DFT results

compound, space group, theory, wavelength (dip in reflectance) [nm], reflectance (dip in reflectance) [%]
trigonal Pa₂PI₂, No. 164, r²SCAN+rVV10, 560, 22
La2Cu6P5, I4/mmm, r²SCAN, 580, 38